When Ho3Rh9Sn3Si2 (P-62m, #189) is calculated with r²SCAN, the unscreened free-electron (Drude) plasma energy is 2.44 eV, the minimum Drude plasma frequency over polarization directions is 1.38 eV, the lowest plasmon energy is 17.92 eV, the solar absorptance at zero transmittance is 44 %, the luminous transmittance of a 10 nm thick film is 25 % and the width of the energy range where the principal components of Re ε differ in sign is 0.00 eV.

We ran r²SCAN on Sr2Ir2Al3 (C2/m, #12) and found that its unscreened free-electron (Drude) plasma energy is 3.21 eV, its minimum Drude plasma frequency over polarization directions is 2.12 eV, its lowest plasmon energy is 13.81 eV, its plasmonic FOM (−Re ε/Im ε) at 633 nm is 0.32, its solar absorptance at zero transmittance is 45 % and its luminous transmittance of a 10 nm thick film is 41 %.

We ran r²SCAN on Tm2NiAs2 (P63/mmc, #194) and found that its unscreened free-electron (Drude) plasma energy is 2.14 eV, its minimum Drude plasma frequency over polarization directions is 1.72 eV, its lowest plasmon energy is 0.57 eV, its width of the transparency window above the plasmon is 0.00 eV, its solar absorptance at zero transmittance is 57 % and its luminous transmittance of a 10 nm thick film is 36 %.

When Y5Ru4Ga (P4/mmm, #123) is calculated with r²SCAN, the unscreened free-electron (Drude) plasma energy is 5.69 eV, the minimum Drude plasma frequency over polarization directions is 4.66 eV, the lowest plasmon energy is 11.82 eV, the plasmonic FOM (−Re ε/Im ε) at 633 nm is 0.13, the solar absorptance at zero transmittance is 43 % and the luminous transmittance of a 10 nm thick film is 36 %.

When YMnFeB2 (I-4m2) is calculated with r²SCAN, the unscreened free-electron (Drude) plasma energy is 3.21 eV, the minimum Drude plasma frequency over polarization directions is 1.87 eV, the lowest plasmon energy is 18.38 eV, the solar absorptance at zero transmittance is 49 %, the luminous transmittance of a 10 nm thick film is 31 % and the width of the energy range where the principal components of Re ε differ in sign is 0.05 eV.

When EuTl2 (P63/mmc, #194) is calculated with r²SCAN, the unscreened free-electron (Drude) plasma energy is 2.06 eV, the minimum Drude plasma frequency over polarization directions is 1.66 eV, the lowest plasmon energy is 9.85 eV, the plasmonic FOM (−Re ε/Im ε) at 633 nm is 0.14, the solar absorptance at zero transmittance is 39 % and the luminous transmittance of a 10 nm thick film is 16 %.

When Hf2GaC (R3m) is calculated with r²SCAN, the unscreened free-electron (Drude) plasma energy is 4.15 eV, the minimum Drude plasma frequency over polarization directions is 1.67 eV, the lowest plasmon energy is 17.87 eV, the solar absorptance at zero transmittance is 47 %, the luminous transmittance of a 10 nm thick film is 34 % and the width of the energy range where the principal components of Re ε differ in sign is 0.14 eV.

We ran r²SCAN on SrAg2ZnSn (Imm2, #44) and found that its unscreened free-electron (Drude) plasma energy is 4.91 eV, its minimum Drude plasma frequency over polarization directions is 4.37 eV, its lowest plasmon energy is 10.81 eV, its plasmonic FOM (−Re ε/Im ε) at 633 nm is 0.41, its solar absorptance at zero transmittance is 36 % and its luminous transmittance of a 10 nm thick film is 22 %.

We ran r²SCAN on Mg8IrBi2 (C2/m, #12) and found that its unscreened free-electron (Drude) plasma energy is 3.43 eV, its minimum Drude plasma frequency over polarization directions is 3.04 eV, its lowest plasmon energy is 12.32 eV, its solar absorptance at zero transmittance is 44 %, its luminous transmittance of a 10 nm thick film is 19 % and its width of the energy range where the principal components of Re ε differ in sign is 0.00 eV.

We ran r²SCAN on AgGaAl (I4mm, #107) and found that its unscreened free-electron (Drude) plasma energy is 9.47 eV, its minimum Drude plasma frequency over polarization directions is 8.47 eV, its lowest plasmon energy is 13.69 eV, its plasmonic FOM (−Re ε/Im ε) at 633 nm is 1.4, its solar absorptance at zero transmittance is 16 % and its luminous transmittance of a 10 nm thick film is 14 %.

When Sc2Pd2Al3 (C2/m, #12) is calculated with r²SCAN, the unscreened free-electron (Drude) plasma energy is 4.00 eV, the minimum Drude plasma frequency over polarization directions is 2.93 eV, the lowest plasmon energy is 15.09 eV, the plasmonic FOM (−Re ε/Im ε) at 633 nm is 0.36, the solar absorptance at zero transmittance is 39 % and the luminous transmittance of a 10 nm thick film is 32 %.

When Ca2Ga3Sn (Cm, #8) is calculated with r²SCAN, the unscreened free-electron (Drude) plasma energy is 3.66 eV, the minimum Drude plasma frequency over polarization directions is 3.14 eV, the lowest plasmon energy is 13.05 eV, the solar absorptance at zero transmittance is 41 %, the luminous transmittance of a 10 nm thick film is 17 % and the width of the energy range where the principal components of Re ε differ in sign is 0.00 eV.

When Ti6MoRh5 (Cmmm) is calculated with r²SCAN, the unscreened free-electron (Drude) plasma energy is 4.12 eV, the minimum Drude plasma frequency over polarization directions is 3.73 eV, the lowest plasmon energy is 10.72 eV, the solar absorptance at zero transmittance is 42 %, the luminous transmittance of a 10 nm thick film is 16 % and the width of the energy range where the principal components of Re ε differ in sign is 0.00 eV.

We ran r2SCAN+rVV10 on SrPt3Bi3 (P63/m, #176) and found that its unscreened free-electron (Drude) plasma energy is 3.04 eV, its minimum Drude plasma frequency over polarization directions is 2.20 eV, its lowest plasmon energy is 11.55 eV, its solar absorptance at zero transmittance is 47 %, its luminous transmittance of a 10 nm thick film is 29 % and its width of the energy range where the principal components of Re ε differ in sign is 0.00 eV.

When Y2NbRh5Zn2 (P4/mbm) is calculated with r²SCAN, the unscreened free-electron (Drude) plasma energy is 3.22 eV, the minimum Drude plasma frequency over polarization directions is 2.52 eV, the lowest plasmon energy is 12.12 eV, the plasmonic FOM (−Re ε/Im ε) at 633 nm is 0.09, the solar absorptance at zero transmittance is 41 % and the luminous transmittance of a 10 nm thick film is 25 %.

We ran r²SCAN on SrRh2Zn5 (Immm) and found that its unscreened free-electron (Drude) plasma energy is 4.80 eV, its minimum Drude plasma frequency over polarization directions is 4.35 eV, its lowest plasmon energy is 11.17 eV, its plasmonic FOM (−Re ε/Im ε) at 633 nm is 0.86, its solar absorptance at zero transmittance is 34 % and its luminous transmittance of a 10 nm thick film is 35 %.

We ran r²SCAN on Ag4Ga2Al (P-1) and found that its unscreened free-electron (Drude) plasma energy is 7.01 eV, its minimum Drude plasma frequency over polarization directions is 6.36 eV, its lowest plasmon energy is 10.47 eV, its plasmonic FOM (−Re ε/Im ε) at 633 nm is 1.0, its solar absorptance at zero transmittance is 22 % and its luminous transmittance of a 10 nm thick film is 20 %.

When Rh3PtGa4 (I4/mmm, #139) is calculated with r²SCAN, the unscreened free-electron (Drude) plasma energy is 5.38 eV, the minimum Drude plasma frequency over polarization directions is 4.60 eV, the lowest plasmon energy is 19.50 eV, the solar absorptance at zero transmittance is 43 %, the luminous transmittance of a 10 nm thick film is 31 % and the width of the energy range where the principal components of Re ε differ in sign is 0.00 eV.

When Mg2ZrN2 (P-3m1) is calculated with r2SCAN+rVV10, the unscreened free-electron (Drude) plasma energy is 4.03 eV, the minimum Drude plasma frequency over polarization directions is 1.98 eV, the lowest plasmon energy is 12.43 eV, the plasmonic FOM (−Re ε/Im ε) at 633 nm is 0.17, the solar absorptance at zero transmittance is 52 % and the luminous transmittance of a 10 nm thick film is 68 %.

We ran r²SCAN on Sc2CuIn (P4/mmm, #123) and found that its unscreened free-electron (Drude) plasma energy is 4.06 eV, its minimum Drude plasma frequency over polarization directions is 3.64 eV, its lowest plasmon energy is 12.77 eV, its solar absorptance at zero transmittance is 49 %, its luminous transmittance of a 10 nm thick film is 29 % and its width of the energy range where the principal components of Re ε differ in sign is 0.00 eV.

When Hf2Cr3Ir (P63/mmc, #194) is calculated with r²SCAN, the unscreened free-electron (Drude) plasma energy is 2.35 eV, the lowest plasmon energy is 19.34 eV, the solar absorptance at zero transmittance is 41 %, the luminous transmittance of a 10 nm thick film is 17 % and the absorptive part ε_2 of the interband dielectric function averaged from 800 to 2500 nm is 45.

When Hf3RhPd2Ga3 (P-6, #174) is calculated with r²SCAN, the unscreened free-electron (Drude) plasma energy is 3.14 eV, the minimum Drude plasma frequency over polarization directions is 0.81 eV, the lowest plasmon energy is 14.55 eV, the solar absorptance at zero transmittance is 46 %, the luminous transmittance of a 10 nm thick film is 18 % and the width of the energy range where the principal components of Re ε differ in sign is 0.54 eV.

We ran r²SCAN on TiWRe (Cmcm, #63) and found that its unscreened free-electron (Drude) plasma energy is 5.60 eV, its minimum Drude plasma frequency over polarization directions is 4.34 eV, its solar absorptance at zero transmittance is 42 %, its luminous transmittance of a 10 nm thick film is 15 %, its width of the energy range where the principal components of Re ε differ in sign is 0.00 eV and its absorptive part ε_2 of the interband dielectric function averaged from 800 to 2500 nm is 25.

When TiMo (Imma, #74) is calculated with r²SCAN, the unscreened free-electron (Drude) plasma energy is 5.17 eV, the minimum Drude plasma frequency over polarization directions is 4.25 eV, the lowest plasmon energy is 10.63 eV, the solar absorptance at zero transmittance is 37 %, the luminous transmittance of a 10 nm thick film is 16 % and the width of the energy range where the principal components of Re ε differ in sign is 0.00 eV.

We ran r²SCAN on BaNiRhCu (R3m, #160) and found that its unscreened free-electron (Drude) plasma energy is 3.00 eV, its minimum Drude plasma frequency over polarization directions is 1.61 eV, its lowest plasmon energy is 6.52 eV, its plasmonic FOM (−Re ε/Im ε) at 633 nm is 0.06, its solar absorptance at zero transmittance is 46 % and its luminous transmittance of a 10 nm thick film is 27 %.

We ran r²SCAN on Cu5ZnAl2 (I4/mmm, #139) and found that its unscreened free-electron (Drude) plasma energy is 8.26 eV, its minimum Drude plasma frequency over polarization directions is 8.19 eV, its lowest plasmon energy is 15.45 eV, its plasmonic FOM (−Re ε/Im ε) at 633 nm is 1.1, its solar absorptance at zero transmittance is 26 % and its luminous transmittance of a 10 nm thick film is 37 %.

When TiFeCo2Ir2Ga2 (P-4m2, #115) is calculated with r²SCAN, the unscreened free-electron (Drude) plasma energy is 3.08 eV, the minimum Drude plasma frequency over polarization directions is 1.74 eV, the lowest plasmon energy is 19.31 eV, the solar absorptance at zero transmittance is 48 %, the luminous transmittance of a 10 nm thick film is 13 % and the width of the energy range where the principal components of Re ε differ in sign is 0.00 eV.

We ran r2SCAN+rVV10 on Cs2Pd2ThTe4 (C2/m, #12) and found that its unscreened free-electron (Drude) plasma energy is 1.62 eV, its minimum Drude plasma frequency over polarization directions is 0.38 eV, its lowest plasmon energy is 10.01 eV, its solar absorptance at zero transmittance is 72 %, its luminous transmittance of a 10 nm thick film is 53 % and its width of the energy range where the principal components of Re ε differ in sign is 0.20 eV.

When LaNiNb2N4 (Cmcm, #63) is calculated with r²SCAN, the unscreened free-electron (Drude) plasma energy is 2.14 eV, the minimum Drude plasma frequency over polarization directions is 0.52 eV, the lowest plasmon energy is 14.09 eV, the interband absorption edge is 0.53 eV, the solar absorptance at zero transmittance is 53 % and the luminous transmittance of a 10 nm thick film is 25 %.

When Ca2Ni3RhSb4 (P-4m2) is calculated with r²SCAN, the unscreened free-electron (Drude) plasma energy is 3.95 eV, the minimum Drude plasma frequency over polarization directions is 2.81 eV, the lowest plasmon energy is 14.97 eV, the plasmonic FOM (−Re ε/Im ε) at 633 nm is 0.30, the solar absorptance at zero transmittance is 43 % and the luminous transmittance of a 10 nm thick film is 42 %.

We ran r²SCAN on WRh2Cu (Pmmn, #59) and found that its unscreened free-electron (Drude) plasma energy is 4.43 eV, its minimum Drude plasma frequency over polarization directions is 3.22 eV, its lowest plasmon energy is 20.99 eV, its solar absorptance at zero transmittance is 39 %, its luminous transmittance of a 10 nm thick film is 13 % and its width of the energy range where the principal components of Re ε differ in sign is 0.00 eV.

When La3Te2S (P-3m1, #164) is calculated with r2SCAN+rVV10, the unscreened free-electron (Drude) plasma energy is 3.75 eV, the minimum Drude plasma frequency over polarization directions is 3.61 eV, the lowest plasmon energy is 10.89 eV, the plasmonic FOM (−Re ε/Im ε) at 633 nm is 0.05, the solar absorptance at zero transmittance is 51 % and the luminous transmittance of a 10 nm thick film is 73 %.